Calculated properties

Mg1 O2 Zn1 [Cm], -3% biaxial strain in the (001) plane by PBE+D3(BJ) -> average electron effective mass 0.26 mₑ
Al1 Li2 Ti1 [Fm-3m] by DFT (PBEsol) -> θD^el 592.3 K
GeTiO4 [Cmmm] by MACE-MPA-0 (machine-learned potential) -> mean atomic volume 10.2 A^3/atom
hcp cadmium, +1.5% uniaxial strain along [11-20] by DFT (PBEsol) -> mean density of states in a window of roughly ±0.2 eV centred on EF 0.288 states/eV per atom, mean Fermi velocity ⟨vF⟩ 12.07 10⁵ m/s, E(ε) − E(0) 0.805 meV per atom, longitudinal stress in uniaxial tension (+) or compression (−) 0.996 GPa
tetragonal perovskite barium titanate, +0.5% biaxial strain in the (001) plane by HSE06 hybrid DFT -> theoretical minimum direct energy gap 3.510 eV; vs experimental value: unstrained BaTiO3 (P4mm): smallest direct gap = 3.05 eV (298 K, optical absorption)
Nb1 O6 Sc1 Sr2 [Pmm2] by DFT (PBE) -> mean atomic volume 13.7 A^3/atom
Ba2 O6 Re1 Ti1 [Fm-3m], on the lattice of Sr2TiReO6 by r2SCAN meta-GGA -> mean density of states in a window of roughly ±0.2 eV centred on EF 0.423 states/eV per atom
Gd1 Nd1 O6 V2 [P4/mmm] by DFT (PBE) -> formation energy per atom -2.78 eV per atom
O5 Sn2 Zn3 [R3m] by DFT (PBE) -> formation energy per atom -1.15 eV per atom
Ba2 O1 Pb1 Sr1 [P4/mmm] by DFT (PBE) -> mean atomic volume 32.0 A^3/atom
Al2 Bi1 O6 Sc1 [R32] by PW91 -> average electron effective mass 0.48 mₑ
Ge1 N2 Sn1 [I-42d], at 6 GPa by DFT (PBE) -> unit cell dimension a 5.580 Å, lattice parameter c 7.184 Å, mass density 6.513 g/cc, mean nearest-neighbour distance 2.042 Å, shortest Ge–neighbor distance in the first coordination shell 1.880 Å, maximum distance from Ge to its first-shell neighbors 1.880 Å
InBGaAl2N5 [R3m] by r2SCAN meta-GGA -> average electron effective mass 0.30 mₑ
Nb1 W3 [P4/mmm] by DFT-LDA -> mean atomic volume 15.8 A^3/atom
C3 N8 Si3 [P-6] by DFT (PBEsol) -> theoretical bandgap energy 2.26 eV
Mg1 Te4 Y2 [P-6m2], +2% biaxial strain in the (0001) plane by DFT-LDA -> mean atomic volume 39.3 A^3/atom